Simulation summary

| Compound | Space group | Method | Remark | Result |
|---|---|---|---|---|
| LiScP8 | P-1, No. 2 | r2SCAN | - | bulk elastic modulus 57 GPa |
| Gd2SnO5 | Pbam, No. 55 | r²SCAN+rVV10 | - | net magnetic moment μ 0.00 μB per atom |
| Sr5GeAs2 | I4/mmm | r2SCAN | the magnetic order is undecided | net magnetic moment μ 0.06 μB per atom |
| Zn3MnFe8S16 | P-42_1c, No. 114 | r2SCAN | - | volume per atom 20.8 Å³/atom |
| NaTiHg | P2_1/m, No. 11 | r2SCAN | - | volume per atom 22.1 Å³/atom |
| Co2Zr2TaN5 | C2/m | r2SCAN | - | density ρ 8.29 g/cm³; crystal binding energy relative to isolated atoms 6.36 eV/atom |
| NbAl2C3 | P6_3/mmc, No. 194 | r²SCAN+rVV10 | - | ΔHf -0.26 eV/atom |
| YZrO2N | C2/m, No. 12 | r2SCAN | - | density ρ 5.84 g/cm³; crystal binding energy relative to isolated atoms 7.10 eV/atom |